{"formula": "the reaction CH3CH2OH* → CH2CH2OH* + H* on Ru(0001) precovered with 1.9 chd per nm²", "case": "1.59 nm² cell, chd: 1,3-cyclohexadiene", "xc": "harmonic transition-state theory on optB88-vdW//rev-vdW-DF2", "remark": "the same calculation in rev-vdW-DF2 missed its lab check on clean surfaces' barriers; any barrier to entering the layer is left out", "log10 of the reactive sticking probability at 300 °C, assuming no blocking by the layer": -4.2}
{"formula": "reaction Ir(Me-amd)(CO)2* → Ir(CO)2* + Me-amd* on Ir(111) precovered with 5.6 CO per nm²", "case": "1.61 nm² cell, Me-amd: N,N'-dimethylacetamidinate", "xc": "harmonic transition-state theory on RPBE//rev-vdW-DF2", "remark": "a lower path may have been missed; DFT didn't follow the whole path; may be too fast, as any rise to the separated fragments isn't counted", "log10 of the reactive sticking probability at 300 °C, assuming no blocking by the layer": -24.8}